Compound; Symmetry; Case; Method; Computed E_gap [eV]; measured
triclinic Ag₁₆Al₁₅BSe₈S₂₄; P1; -; r2SCANh; 2.9; -
skutterudite cobalt triarsenide; -; -; DFT (r2SCAN); 0.2; band gap = 0.18 eV (polycrystal, approximate, thermal activation, hot-pressed, Hall coefficient vs temperature)
La5Ni6In11; Cmmm; -; DFT (r2SCAN); 0.0; -
BaLaO; P4/nmm; no spin; DFT (r2SCAN); 0.0; -
triclinic PbZr₁₅O₃₂; P1; -; r2SCAN0; 5.4; -
MnP4O11; P21/c; -; r2SCAN+U; 4.5; -
cubic Ga₈Sb₇P; F4̄3m; -; hybrid DFT (HSE06); 0.3; -
hexagonal Cs₆MgTe₄; P6₃mc; -; DD-RSH-CAM with spin-orbit coupling; 3.3; -